First-principles data

crystal	space group	case	method	remark	isotropic ²⁹Si hyperfine coupling a [MHz]	axial ²⁹Si hyperfine coupling b (A∥ = a + 2b) [MHz]
diamond cubic Si	Fd-3m	N on Si's site next to Sn on Si's site, charge 0, spin 1/2, about C3v symmetry, nucleus: Si with 4 Si at 2.35 to 2.36 Å, 7.78 Å from the atom with the most spin, mean of 3 alike	DD-PBE0 on HSE06 geometries	the isotropic part lacks core polarization	-7.02	-0.60